Computed values

At the r2SCAN level, Ni$_2$Rh (space group Cmcm, #63) shows a permittivity at 633 nm (ε1) of -16 and a permittivity at 633 nm (ε2) of 30.
At the r2SCAN level, Pd$_5$Pt$_6$Ti (space group Immm, #71) shows an interband ε2 (0.5 eV) of 152, an interband ε2 (0.75 eV) of 95, an interband ε2 (1 eV) of 64, an interband ε2 (1.25 eV) of 48, an interband ε2 (1.5 eV) of 40 and an interband ε2 (2 eV) of 29.
According to r2SCAN, BaGe$_2$Ni$_2$ (space group Cmcm, #63) has a unscreened plasma energy of free electrons of 2.96 eV, a least unscreened plasma energy over polarisations of 2.69 eV, a lowest plasmon of 12.18 eV, a plasmonic quality −ε1/ε2 at 633 nm of 0.18, a sunlight absorbed by an opaque piece of 50 % and a daylight through a 10 nm film of 38 %.
According to r2SCAN, Al$_2$S$_4$V (space group C2/m, #12) has an electron effective mass of 0.92 m_e.
According to r2SCAN, SrAuSn2 (space group Cmcm) has a volume of 27.6 Å³/atom.
At the r2SCAN level, Cr$_2$CsO$_8$Y (space group P-3m1, #164) shows a formation energy of -2.42 eV/atom.
According to r2SCAN, CuFePd$_3$ (space group Cmcm, #63) has a log moment slope with log volume of 0.15 and a hydrostatic bulk modulus of 178 GPa.
According to r2SCAN, Nb$_2$TaW (space group Fm-3m, #225) has an electrons per atom (filled shells, Ta 5d) of 4.0, a band centre from the Fermi level (filled shells, Ta 5d) of -1.73 eV, an electrons per atom (filled shells, Nb 4d) of 4.3, a band centre from the Fermi level (filled shells, Nb 4d) of -1.89 eV, an electrons per atom (filled shells, W 5d) of 4.9 and a band centre from the Fermi level (filled shells, W 5d) of -1.90 eV.